Calculations on silicon-site erbium (ErSi) in β-Si$_3$N$_4$ (defects of charge -1 at 1×10²⁰ cm⁻³, no scattering by free electrons or holes, mean over crystal directions) with PBEsol (partly with r2SCAN force constants) + T-matrix and Boltzmann transport (remark: the same calculation in r2SCAN missed its lab check on dopants that give free carriers; the defect's scattering is probably a little low; this method makes the pure crystal's conductivity far too high) yield a defect contribution to the thermal resistivity at 300 K of 18 m K/kW.